* Zr₃Ga₄ [Cmcm, no. 63]: r²SCAN average Bader volume per Zr atom 16.4 Å3, average Bader volume per Ga atom 20.0 Å3
* Li₂ReH₉ [Cm, no. 8]: r²SCAN m*_h,∥c 3.1 m_0, hole eff. mass (b direction) 7.8 m_0, hole effective mass perpendicular to the bc plane 27 m_0
* LaYS₃ (lanthanum yttrium sulfide) [P2₁/m, no. 11]: r²SCAN m_e* 0.52 m_0
* Ca₈Pd₂Au [Cm, no. 8]: r²SCAN Ca 3d partial density of states at the Fermi level per eV per Ca atom 0.49, Pd 4d partial density of states at the Fermi level per eV per Pd atom 0.072, Au 5d partial density of states at the Fermi level per eV per Au atom 0.034
* MgMnRh₂ [P4/mmm, no. 123]: r²SCAN nearest-neighbour Mg–Rh distance 2.64 angstrom, nearest-neighbour Mn–Rh distance 2.64 angstrom
* Bi₆ScNb₃O₁₈ [P1, no. 1]: r²SCAN B_0 69 GPa
* ScMgPtGa [F4̄3m, no. 216]: HSE06 calculated VBM–CBM gap 0.00 eV
* Sc₃Bi₂Te [Fddd, no. 70]: r2SCAN+rVV10 EFG tensor eigenvalue V_zz for Te -0.64 ×10²¹ V/m², η_Q(Te) 0.12
* Bi₂(AsO₅)(OH) [Cm, no. 8]: HSE06 calculated minimum direct band gap 4.17 eV, calculated band-gap energy (incl. SOC) 3.07 eV, calculated lowest direct bandgap including spin-orbit interaction 3.85 eV
* Ca₂IrH₅ [I4mm, no. 107]: r²SCAN m_e* 0.65 m_0
* C₁₀H₁₇NO₃ [P2₁, no. 4]: r2SCAN+rVV10 EFG tensor eigenvalue V_zz for N -10.0 ×10²¹ V/m², η_Q(N) 0.05, N quadrupolar coupling magnitude 4.94 MHz, highest-frequency N NQR line 3.77 MHz
* Y4Rh2Pt [R-3m]: r²SCAN ε_1 at 633 nm -2.7, Im(ε) at 633 nm 19
* Tl2Cr2US6 [C2/m]: r²SCAN Cr-site μ_spin magnitude (incl. SOC) 2.83 Bohr magnetons, U-site μ_spin magnitude (incl. SOC) 1.74 Bohr magnetons
* V₂AuAl [P4/mmm, no. 123]: r²SCAN interband imaginary permittivity ε″ at 0.5 eV 37, interband imaginary permittivity ε″ at 0.75 eV 24, interband imaginary permittivity ε″ at 1 eV 14, interband imaginary permittivity ε″ at 1.25 eV 19, interband imaginary permittivity ε″ at 1.5 eV 18, interband imaginary permittivity ε″ at 2 eV 19
* Mg₅AgAu₆ [Immm, no. 71]: r²SCAN average Bader volume per Mg atom 5.6 Å3, average Bader volume per Ag atom 17.4 Å3, average Bader volume per Au atom 27.3 Å3
* AuGa₅Te₈ [C2, no. 5]: r2SCAN+rVV10 shifted to the HSE06 gap n at 589 nm along the indicatrix axis 41° from the crystallographic c axis 3.75, refractive index at 589 nm in a direction 41° from the a axis 3.90, refractive index along the b axis at 589 nm 4.08